formula & space group & theory & remark & mean altermagnetic splitting in HSE06 [eV] \\
\hline
V₂MoO₄ & Cc, #9 & HSE & - & 0.046 \\
Fe2VO5 & C2/c & HSE & - & 0.240 \\
SrN2 & I4/mmm & a test of r²SCAN's magnetic order (no splitting calculated) & not an altermagnet & 0.000 \\
YTi2O5 & Cc & HSE & - & 0.030 \\
CuFeO(AsO₄) & Pnma, #62 & a test of r²SCAN+U's magnetic order (no splitting calculated) & not an altermagnet & 0.000 \\
CaCuO2 & Cmmm & a test of r²SCAN+U's magnetic order (no splitting calculated) & not an altermagnet & 0.000 \\
VAs2O5 & Cmc21 & a test of r²SCAN+U's magnetic order (no splitting calculated) & - & 0.000 \\
Co2VO5 & C2/c & HSE & - & 0.090 \\
CsAgCuF₆ & C2/c, #15 & HSE & - & 0.035 \\
Cr3W2O10 & P42nm & a study of an altermagnet's splitting in HSE06 (with r²SCAN+U's k-mesh correction) & from a coarse k-mesh & 0.237 \\
Bi₂RuO₅ & P2₁/c, #14 & a test of r²SCAN's magnetic order (no splitting calculated) & not an altermagnet & 0.000 \\
NiMnF4 & I41md & HSE & - & 0.053 \\